Simulation summary

HSE06 hybrid DFT run on W4Pd [Fmmm] (remark: without LO-TO splitting) finished: highest optical phonon frequency at Γ = 220 1/cm
r2SCAN+SOC run on Cd2Mg2Se3Te [No. 8] finished: computed direct gap Eg,dir = 0.428 eV
DD-r2SCANH run on barium zinc oxide (BaZnO2) [No. 152] finished: computed direct gap Eg,dir = 5.029 eV
HSE06 hybrid DFT run on In2AsAlSb4 [Pm] finished: computed band-gap energy = 0.00 eV
AM05 run on Al3Ni2Ru [No. 123] finished: V/N = 12.3 Å3/atom
HLE16 run on Ga2O3S3Si2 [No. 1] finished: computed direct gap Eg,dir = 2.798 eV
rVV10 run on HfMn2S6 [No. 164] finished: V/N = 19.6 Å3/atom
HSEsol run on Mg2PtRhCu4 [I4/mmm] finished: computed band-gap energy = 0.00 eV
r2SCAN meta-GGA run on Cd4MgS5 [No. 82] finished: lowest zone-center optical phonon frequency (negative if imaginary) = 60.20 1/cm, κl,avg (300 K) = 7.988 W/m·K, lattice thermal conductivity perpendicular to the c axis at room temperature = 8.281 W/m·K, lattice contribution to the c-axis thermal conductivity at room temperature = 7.403 W/m·K, κl,avg (300 K, no isotope scattering) = 8.183 W/m·K
DFT-LDA run on AlBiCa2O6 [No. 146] finished: mean electronic dielectric constant ε∞ = 4.318, n_avg (long-wavelength limit, mean over directions) = 2.078, linear birefringence (e-ray index minus o-ray index) = -0.172
PET-OMAD-S (machine-learned potential) run on Ge2MgS2Te [No. 156] finished: V/N = 21.4 Å3/atom
r2SCAN+rVV10 run on CaNi2AgZn2 [P-3m1] finished: density of states within about 0.2 eV of the Fermi energy = 0.471 states/eV per atom
HSE06 hybrid DFT run on CuTa [No. 62] finished: computed band-gap energy = 0.00 eV
r2SCAN meta-GGA run on Be3Se4Zn [No. 215], at 10 gigapascals finished: V/N = 16.7 Å3/atom
HSE06 hybrid DFT run on C5Mn4 [No. 87] finished: computed band-gap energy = 0.00 eV
PET-OMat-S (machine-learned potential) run on Pb7SnTe8 [No. 225] finished: V/N = 35.2 Å3/atom